Calculated properties

We ran PET-OMat-S (machine-learned potential) on a free-standing 2D crystal of 2H-WTe2 (1-layer-thick film) (remark: doubtful: it includes the strain energy of another functional's geometry) and found that its ΔH_f is -0.08 eV/atom.

When a free-standing 2D crystal of PbTl2GeTe2 (R3m) (1-layer-thick film) is calculated with PET-OMat-S (machine-learned potential) (remark: doubtful: it includes the strain energy of another functional's geometry), the ΔH_f is 0.03 eV/atom.

We ran GGA-PBEsol on Hg5STe4 (R3m) and found that its ΔH_f is -0.17 eV/atom.

When GdErV2O8 (I-4m2) is calculated with GGA-PBE, the ΔH_f is -2.94 eV/atom.

When Cu3Si (I4/mmm) is calculated with PET-MAD-S 1.6 (machine-learned potential), the ΔH_f is -0.04 eV/atom. Experiment gives Cu3Si (phase not stated) a formation enthalpy of -13.6 kJ/mol, or -0.0352 eV/atom.

We ran GGA-PBEsol on GaAl2As2P (P3m1) and found that its ΔH_f is -0.43 eV/atom.

When B2Te5 (I4/m) is calculated with PET-OMAD-S+D3(BJ) (machine-learned potential), the ΔH_f is 0.24 eV/atom.

When luzonite-type In0.75Ga0.25As (P-43m) is calculated with GGA-PBEsol, the ΔH_f is -0.22 eV/atom.

When InSc2AlO6 (Cm) is calculated with WC (remark: doubtful: it includes the strain energy of another functional's geometry), the ΔH_f is -2.88 eV/atom.

When ordered InSb0.25As0.75 (P-43m) is calculated with PBE+D3(BJ), the ΔH_f is -0.13 eV/atom.

We ran PET-MAD-S 1.6 (machine-learned potential) on TaWMo (Fmm2) and found that its ΔH_f is -0.06 eV/atom.

When Ag2In2Se3S (C2) is calculated with GGA-PBE, the ΔH_f is -0.42 eV/atom.

When Cs4HfZrI12 (R-3m) is calculated with GGA-PBE (remark: doubtful: it includes the strain energy of another functional's geometry), the ΔH_f is -1.71 eV/atom.

When Co3Ni2Cu (P-3m1) is calculated with PW91, the ΔH_f is 0.01 eV/atom.

We ran PET-OMat-S+D3(BJ) (machine-learned potential) on chalcopyrite-type LiPN2 and found that its ΔH_f is -1.02 eV/atom.

We ran vdW-DF on Ba2TiNbO6 (P4/mmm) (remark: doubtful: it includes the strain energy of another functional's geometry) and found that its ΔH_f is -3.28 eV/atom.

We ran GGA-PBEsol on TaVNb4N6 (P-62m) and found that its ΔH_f is -1.35 eV/atom.

When AlGa2PAs2 (P1) is calculated with PBE+D3 (remark: doubtful: it includes the strain energy of another functional's geometry), the ΔH_f is -0.43 eV/atom.

When baddeleyite-type TaNO is calculated with GGA-PBE, the ΔH_f is -1.91 eV/atom.

When Fe8CoNi7 (P2/m) is calculated with r²SCAN (remark: doubtful: it includes the strain energy of another functional's geometry), the ΔH_f is -0.07 eV/atom.

When ThCr2Si2-type BaRu2As2 is calculated with GGA-PBEsol (remark: doubtful: it includes the strain energy of another functional's geometry), the ΔH_f is -0.66 eV/atom.

When FeNiB2 (Pmc2_1) is calculated with PET-OMat-S (machine-learned potential), the ΔH_f is -0.30 eV/atom.

We ran GGA-PBEsol on a free-standing 2D crystal of NbWS2Se2 (Pm) (1-layer-thick film) (remark: doubtful: it includes the strain energy of another functional's geometry) and found that its ΔH_f is -0.87 eV/atom.

When Sn2AsPCl2 (Pm) is calculated with r2SCAN+rVV10, the ΔH_f is -0.50 eV/atom.